First-principles data

cubic GaP, gold atom occupying a gallium lattice site (AuGa), charge -1, spin 1/2, about Cs symmetry, nucleus: Au with 4 P at 2.40 to 2.42 Å, part of the defect, 2.42 Å from the atom with the most spin by HSE06 (remark: transition-metal guests' couplings missed their lab check; the orbital term is left out, and may be large) → ¹⁹⁷Au Fermi contact term a_iso -49.8 MHz, b(¹⁹⁷Au) (A∥ = A_iso + 2b) 15.4 MHz